Calculated properties

| Crystal | System | Method | Remark | Nonradiative hole capture barrier in the Marcus approximation, charge state 0 before capture [eV] |
|---|---|---|---|---|
| m-HfO2 | C-on-O substitution (CO), on the O site with 3 Hf neighbours at a mean 2.08 Å, net spin 1 μB at charge +1 and 0 μB at charge 0, in a metastable form at charge 0 | r2SCAN meta-GGA | it has rearranged away from the named sites; one charge is never the lowest (negative U); the carrier changes its orbital on the way; the host also self-traps holes; such barriers missed their lab check, and real ones can be far lower | 0.32 |